Formula  Symmetry  Case  Theory  Magnetic moment [μB/atom]
hexagonal intermetallic CrIr₃  P6₃/mmc, no. 194  +0.75% [0001] uniaxial strain  PBEsol  0.1